{"compound": "Mo substituting for Ti at the (011) twin boundary in C54 TiSi2", "system": "most stable site, one solute atom per 1.13 nm², with a the shortest axis and c the longest", "method": "r2SCAN", "shortest Mo-Si distance from the solute [Å]": 2.49, "shortest Mo-Ti distance from the solute [Å]": 3.19, "Bader charge of the Mo solute [e]": 0.21, "Voronoi volume of the Mo solute [Å³]": 14.0}